Computed values

Task: estimate the rev-vdW-DF2 result for PtTiZr2S8 (P2/m, no. 10).
Answer: onset of strong absorption (10 per μm) 1.089 eV, reflectance at 589 nm 44.99 %, refractive index at 589 nm 3.901, extinction coefficient at 589 nm 2.085, refractive index at 193 nm 1.887 and extinction coefficient at 193 nm 1.914

Task: estimate the MS-B86bl result for an As atom occupying a S lattice site (As_S) (next to 1 Mn and 2 Nb) in a sheet of Mn2NbS6 (1 in 18).
Answer: work function 5.32 eV

Q: What does HSE06 hybrid DFT give for Ni substituting for Ge in Zr4Co7Ge6 (Im-3m) (1 in 12)?
A: The substitution energy is 1.20 eV.

Q: What does DFT (PBEsol) give for Ag5Pd2 (C2/c, no. 15)?
A: The energy of formation is -0.04 eV per atom.

Q: What does PET-OMat-S (machine-learned potential) give for neutral antisite Nb on the Co sublattice (Nb_Co) in L21 AlCo2Nb (32-atom cell, from the pure elements)?
A: The defect formation energy is 1.91 eV.

Q: What does HSE06 hybrid DFT give for NbVO4(001) (C2/m, no. 12) (18.7 Å film)?
A: The net moment is 0.33 μB per atom.

Q: What does r²SCAN+SOC give for a neutral C vacancy (next to 6 V) in VNbCSn (P-3m1) (32-atom cell)?
A: The density of states within about 0.4 eV of the Fermi level is 0.539 states/eV per atom.

Q: What does DFT (PBEsol) give for FeF2(100) (C2/m, no. 12) (7.7 Å film) (remark: not the ground state)?
A: The density of states within about 0.2 eV of the Fermi level is 0.528 states/eV per atom, the spin polarisation near the Fermi level is -100 % and the largest spin moment on one atom is 3.476 μB.